1. Re(0001) with 8.6 F/nm² on the terrace, etch step *ReF3 + *F → ReF4(g) (the Re is an adatom, and takes F from the terrace), surface area of 1.05 nm² per cell: RPBE//r2SCAN+rVV10 (remark: not checked against measurements) ΔE_rxn (to adsorbed products) -0.37 eV
2. phosphorus-doped oxide (PSG) with 1 P per 8 Si (Si32P4O74 cell), reaction P=O + H2O → P(OH)-OH of one molecule with one P=O bond, at one 1.45 Å bond picked for a low transition state and for a low product, with the attacked P bonded to 4 O, and the double bond's O to 1 P: PBE0-D3(BJ) on r2SCAN+rVV10 geometries (remark: the same calculation in r2SCAN+rVV10 missed its lab check on reaction energies; the glass is a bond-switching model) E(product) − E(empty glass) − E(free molecule) 0.00 eV